Calculations on La5Mg4Zn4 in I4/m with r²SCAN yield a lanthanum 5d occupation number per atom of 2.6, an occupied La 5d band centre relative to EF of -1.18 eV, a lanthanum 4f occupation number per atom of 0.1, an occupied La 4f band centre relative to EF of -0.75 eV, a zinc 3d occupation number per atom of 9.9 and an occupied Zn 3d band centre relative to EF of -7.11 eV.
Calculations on Ag5Al3 in C2/m with r²SCAN yield an elastic constant C44 of 32.3 GPa, an elastic constant C55 of 46.1 GPa, an elastic constant C66 of 47.9 GPa, an elastic constant C15 of -20.6 GPa, an elastic constant C25 of 13.5 GPa and an elastic constant C35 of 4.2 GPa.
Calculations on La8AgIn2 in Immm with r²SCAN yield an optical dielectric constant (real part, 633 nm) of -9.0 and an optical dielectric constant (imaginary part, 633 nm) of 23.
Calculations on Nb4MnPt5 in P4/mmm with r²SCAN yield a volume of 16 Å³ per atom.
Calculations on Hf3S in Cmcm with r²SCAN yield a volume of 19 Å³ per atom.
Calculations on Li2Pt3Sb2 in R3m with r²SCAN yield a N(EF) of 0.43 per eV per atom.
With r²SCAN, we obtain for YCo2Al9 in P6/mmm an optical dielectric constant (real part, 633 nm) of -1.3 and an optical dielectric constant (imaginary part, 633 nm) of 31.
Calculations on Rb2CeSc2S6 in C2/m with r2SCAN with spin–orbit coupling yield an Eg (r2SCAN+SOC) of 1.32 eV.